First-principles data

Compound  System  Method  Remark  Result
amorphous phase of InGaZnO4 (3 K/ps quench)  O atom (bonded to 1 Ga and 2 Zn; 3.98 Å from the defect) at an O vacancy holding one H (charge -1; as H on metal; the missing O was bonded to 1 In, 1 Ga and 1 Zn; nearest metals In at 1.7 Å, Ga at 1.8 Å, Zn at 2.1 Å, Zn at 2.8 Å and Ga at 3.1 Å)  r²SCAN  such values missed their lab check; a learned potential made the glass; metals trap two of the electrons, and in HSE06 such forms are almost never as stable as charge +1  C_Q (e²qQ/h) of ¹⁷O 4.52 MHz; quadrupolar asymmetry parameter η_Q 0.38
amorphous In-Ga-Zn oxide (In:Ga:Zn = 5:1:3)  O atom (bonded to 3 In and 1 Zn; 3.23 Å from the defect) at interstitial H (charge -1; as H on metal; nearest metals In at 1.8 Å, Zn at 1.9 Å, In at 2.7 Å, Zn at 2.8 Å and Zn at 3.6 Å)  r²SCAN  such values missed their lab check; a learned potential made the glass; usually not the lowest form at this charge  C_Q (e²qQ/h) of ¹⁷O 1.71 MHz; quadrupolar asymmetry parameter η_Q 0.69
In-Ga-O in the amorphous phase (In:Ga at. ratio 1:5)  O atom (bonded to 3 Ga at 1.85 to 1.96 Å), defect-free quenched configuration #2  LAK on r²SCAN geometries  such values missed their lab check; a learned potential made the glass  C_Q (e²qQ/h) of ¹⁷O 3.71 MHz
Ga2O3 in the amorphous phase  O atom (bonded to 3 Ga at 1.83 to 1.98 Å) (the lower in coupling of 2 such), defect-free quenched configuration #1  r²SCAN  such values missed their lab check; a learned potential made the glass  C_Q (e²qQ/h) of ¹⁷O 5.49 MHz; quadrupolar asymmetry parameter η_Q 0.24
amorphous multicomponent oxide with In, Ga and Zn cations in a mole ratio of 1:1:4  O atom (bonded to 2 In and 2 Zn; 3.08 Å from the defect) at an O vacancy holding one H (charge -1; as H on metal; the missing O was bonded to 1 In and 3 Zn; nearest metals Zn at 1.6 Å, Zn at 1.8 Å, In at 2.0 Å, Zn at 2.1 Å and Zn at 3.5 Å)  r²SCAN  such values missed their lab check; a learned potential made the glass; it may ionize in a larger cell; metals trap two of the electrons, and in HSE06 such forms are almost never as stable as charge +1  C_Q (e²qQ/h) of ¹⁷O -1.96 MHz; quadrupolar asymmetry parameter η_Q 0.68